We ran DFT-r2SCAN on monoclinic PbSn$_{2}$ZnS$_{4}$ [Cm] and found that its shortest distance from Pb to its first shell of neighbours is 2.724 Å and its longest distance from Pb to its first shell of neighbours is 3.334 Å.